DFT results

According to DFT-PBEsol, the (010) surface of Zn$_4$SSe$_3$ (Cm) (9.8 Å film) has an E$_{surf}$ of 0.43 J m-2.
According to DFT-PBEsol, the (11$\bar{2}$0) surface of KLiHgF$_6$ (P312) (5.4 Å film) has an E$_{surf}$ of 0.18 J m-2.
According to r2SCAN+SOC, the (100) surface of Cs$_2$TlCl$_5$ (I4mm) (7.7 Å film) (remark: doubtful: it includes the strain energy of another functional's geometry) has an E$_{surf}$ of 0.10 J m-2.
According to DFT (LDA), the (11$\bar{2}$0) surface of Ti$_4$C$_2$AsP (P$\bar{6}$m2) (7.8 Å film) (remark: doubtful: it includes the strain energy of another functional's geometry) has an E$_{surf}$ of 2.50 J m-2.
According to TM, the (110) surface of Pd$_2$CuAl$_3$ (P4/mmm) (8.6 Å film) (remark: doubtful: it includes the strain energy of another functional's geometry) has an E$_{surf}$ of 1.55 J m-2.
According to optB88-vdW, the (0001) surface of La2Pd6P (R-3m) (11.3 Å film) (remark: doubtful: it includes the strain energy of another functional's geometry) has an E$_{surf}$ of 1.20 J m-2.
According to DFT-PBEsol, the (010) surface of Cs$_2$PdS$_2$ (Immm) (18.4 Å film) has an E$_{surf}$ of 0.46 J m-2.
At the DFT-PBEsol level, the (100) surface of PtPd$_3$Ni$_4$ (I4/mmm) (9.4 Å film) shows an E$_{surf}$ of 2.19 J m-2.
According to DFT (LDA), the (11-20) surface of CsLiTeCl6 (P312) (9.9 Å film) (remark: doubtful: it includes the strain energy of another functional's geometry) has an E$_{surf}$ of 0.41 J m-2.
According to DFT-PBEsol, the (0001) surface of La$_2$Pd$_6$B (P$\bar{3}$m1) (15.9 Å film) has an E$_{surf}$ of 0.98 J m-2.
According to DFT-PBEsol, the (010) surface of MnPt$_5$Ni$_6$ (Cmmm) (5.6 Å film) has an E$_{surf}$ of 2.34 J m-2.
According to DFT-PBEsol, the (101) surface of Fe$_5$Ir (P4/mmm) (10.7 Å film) has an E$_{surf}$ of 2.92 J m-2.
At the DFT-HSE06 level, the (11$\bar{2}$0) surface of Ni$_2$AgAl$_3$ (P3m1) (6.9 Å film) (remark: doubtful: it includes the strain energy of another functional's geometry) shows an E$_{surf}$ of 1.34 J m-2.
According to optB88-vdW, the (001) surface of TaNO (C2/m) (6.4 Å film) (remark: doubtful: it includes the strain energy of another functional's geometry) has an E$_{surf}$ of 1.29 J m-2.
According to r2SCAN+rVV10, the (100) surface of tetragonal TaNi$_3$ (5.4 Å film) has an E$_{surf}$ of 3.36 J m-2.
According to BEEF-vdW, the (100) surface of TaRuRhGe (I$\bar{4}$m2) (4.0 Å film) (remark: doubtful: it includes the strain energy of another functional's geometry) has an E$_{surf}$ of 2.16 J m-2.